At the PBEsol+DMFT level, Ba2VO4 [I4/mmm, No. 139] (under biaxial strain of +3% in the (100) plane, other dimensions fixed) shows a largest lasting moment of a d shell in the paramagnet of 0.984 μB and a largest instantaneous moment of a d shell of 1.560 μB.

According to PBEsol+DMFT, Nb2CuCS2 [P3m1] (at 2.5 GPa) has a largest lasting moment of a d shell in the paramagnet of 0.054 μB, a largest instantaneous moment of a d shell of 1.673 μB and a mass enhancement of the quasiparticles of 1.064.

According to PBEsol+DMFT, La2Pd2PSbO2 [P4mm, No. 99] has a largest lasting moment of a d shell in the paramagnet of 0.004 μB, a largest instantaneous moment of a d shell of 0.708 μB and a mass enhancement of the quasiparticles of 1.010.

According to PBEsol+DMFT, Ti2SSeTe2 [P3m1] has a largest lasting moment of a d shell in the paramagnet of 0.113 μB, a largest instantaneous moment of a d shell of 1.562 μB and a mass enhancement of the quasiparticles of 1.144.

According to PBEsol+DMFT, moly disilicide [P4/mmm, No. 123] (fixed MoAl2 cell) has a largest lasting moment of a d shell in the paramagnet of 0.110 μB, a largest instantaneous moment of a d shell of 1.728 μB and a mass enhancement of the quasiparticles of 1.075.

According to PBEsol+DMFT, Hf2Cr3Pt [R-3m, No. 166] has a largest lasting moment of a d shell in the paramagnet of 0.473 μB, a largest instantaneous moment of a d shell of 2.085 μB and a mass enhancement of the quasiparticles of 1.358.

According to PBEsol+DMFT, NbMo2In9 [Fmmm, No. 69] has a largest lasting moment of a d shell in the paramagnet of 0.732 μB, a largest instantaneous moment of a d shell of 1.946 μB and a mass enhancement of the quasiparticles of 1.790.

At the PBEsol+DMFT level, TiNiCo4 [F-43m, No. 216] shows a largest lasting moment of a d shell in the paramagnet of 0.561 μB, a largest instantaneous moment of a d shell of 1.619 μB and a mass enhancement of the quasiparticles of 2.003.

At the PBEsol+DMFT level, ErMnCo4 [F-43m, No. 216] shows a largest lasting moment of a d shell in the paramagnet of 3.755 μB and a largest instantaneous moment of a d shell of 3.870 μB.

According to PBEsol+DMFT, MoAl3 [P4/mmm, No. 123] has a largest lasting moment of a d shell in the paramagnet of 0.141 μB, a largest instantaneous moment of a d shell of 1.735 μB and a mass enhancement of the quasiparticles of 1.079.

At the PBEsol+DMFT level, MoAl2Cu [Pmmm, No. 47] shows a largest lasting moment of a d shell in the paramagnet of 0.163 μB, a largest instantaneous moment of a d shell of 1.750 μB and a mass enhancement of the quasiparticles of 1.098.

At the PBEsol+DMFT level, BaNbNiAs2 [I-4m2, No. 119] shows a largest lasting moment of a d shell in the paramagnet of 0.260 μB, a largest instantaneous moment of a d shell of 1.761 μB and a mass enhancement of the quasiparticles of 1.242.

At the PBEsol+DMFT level, ZrNi2P2 [I4/mmm, No. 139] shows a largest lasting moment of a d shell in the paramagnet of 0.013 μB, a largest instantaneous moment of a d shell of 0.952 μB and a mass enhancement of the quasiparticles of 1.076.

At the PBEsol+DMFT level, Nb4Ni4SiGe3 [I4mm, No. 107] shows a largest lasting moment of a d shell in the paramagnet of 0.115 μB, a largest instantaneous moment of a d shell of 1.731 μB and a mass enhancement of the quasiparticles of 1.263.

At the PBEsol+DMFT level, ferrous sulfide [P4/nmm, No. 129] ([100] axis strained uniaxially by -1%) shows a largest lasting moment of a d shell in the paramagnet of 0.255 μB, a largest instantaneous moment of a d shell of 1.800 μB and a mass enhancement of the quasiparticles of 1.440.

According to PBEsol+DMFT, MnFeB2 [Amm2, No. 38] ((001) plane strained biaxially by +4.5%) has a largest lasting moment of a d shell in the paramagnet of 1.824 μB and a largest instantaneous moment of a d shell of 2.547 μB.

At the PBEsol+DMFT level, VAlB [Cmcm] shows a largest lasting moment of a d shell in the paramagnet of 0.236 μB, a largest instantaneous moment of a d shell of 1.817 μB and a mass enhancement of the quasiparticles of 1.242.

According to PBEsol+DMFT, Ni2C [Pnnm, No. 58] has a largest lasting moment of a d shell in the paramagnet of 0.034 μB, a largest instantaneous moment of a d shell of 1.081 μB and a mass enhancement of the quasiparticles of 1.199.

At the PBEsol+DMFT level, NbIrPb [F-43m, No. 216] shows a largest lasting moment of a d shell in the paramagnet of 0.038 μB and a largest instantaneous moment of a d shell of 1.713 μB.

At the PBEsol+DMFT level, TiCd2 [P6/mmm, No. 191] shows a largest lasting moment of a d shell in the paramagnet of 0.889 μB, a largest instantaneous moment of a d shell of 1.975 μB and a mass enhancement of the quasiparticles of 1.719.

At the PBEsol+DMFT level, VMoP2 [P-3m1, No. 164] shows a largest lasting moment of a d shell in the paramagnet of 0.170 μB, a largest instantaneous moment of a d shell of 1.843 μB and a mass enhancement of the quasiparticles of 1.212.

According to PBEsol+DMFT, V2W [P-3m1, No. 164] has a largest lasting moment of a d shell in the paramagnet of 0.263 μB, a largest instantaneous moment of a d shell of 1.863 μB and a mass enhancement of the quasiparticles of 1.258.

According to PBEsol+DMFT, manganese disilicide [P6222, No. 180] has a largest lasting moment of a d shell in the paramagnet of 0.669 μB, a largest instantaneous moment of a d shell of 1.923 μB and a mass enhancement of the quasiparticles of 1.815.

At the PBEsol+DMFT level, FeB-type TiSi [Pnma] (+1.6% biaxial strain in the (100) plane) shows a largest lasting moment of a d shell in the paramagnet of 0.000 μB, a largest instantaneous moment of a d shell of 1.638 μB and a mass enhancement of the quasiparticles of 1.140.

According to PBEsol+DMFT, CaNi4GeP2 [P4/mmm] has a largest lasting moment of a d shell in the paramagnet of 0.067 μB, a largest instantaneous moment of a d shell of 0.977 μB and a mass enhancement of the quasiparticles of 1.281.

According to PBEsol+DMFT, YTiAg4 [Cmmm] has a largest lasting moment of a d shell in the paramagnet of 0.889 μB, a largest instantaneous moment of a d shell of 1.835 μB and a mass enhancement of the quasiparticles of 1.847.

According to PBEsol+DMFT, rhombohedral perovskite lanthanum cobalt oxide (remark: doubtful: the run may have ended in a false, metastable or unconverged electronic or spin state) has a largest lasting moment of a d shell in the paramagnet of 0.900 μB and a largest instantaneous moment of a d shell of 1.344 μB.

According to PBEsol+DMFT, Ca2Mn4PbGe3 [Amm2, No. 38] (fixed Ba2Mn4PbGe3 cell) has a largest lasting moment of a d shell in the paramagnet of 3.005 μB and a largest instantaneous moment of a d shell of 3.297 μB.

At the PBEsol+DMFT level, CdCuOS [P4/nmm, No. 129] ((100) plane strained biaxially by -1.5%) shows a largest lasting moment of a d shell in the paramagnet of 0.719 μB and a largest instantaneous moment of a d shell of 0.881 μB.

At the PBEsol+DMFT level, Pb2CrO4 [I4/mmm] (on the lattice of Ba2CrO4) shows a largest lasting moment of a d shell in the paramagnet of 1.946 μB, a largest instantaneous moment of a d shell of 2.365 μB and a mass enhancement of the quasiparticles of 3.565.

According to PBEsol+DMFT, Ta2MoW3 [Cmmm, No. 65] has a largest lasting moment of a d shell in the paramagnet of 0.000 μB, a largest instantaneous moment of a d shell of 1.732 μB and a mass enhancement of the quasiparticles of 1.012.

According to PBEsol+DMFT, Pd3TeS3Se2 [Cm, No. 8] has a largest lasting moment of a d shell in the paramagnet of 0.039 μB, a largest instantaneous moment of a d shell of 0.973 μB and a mass enhancement of the quasiparticles of 1.035.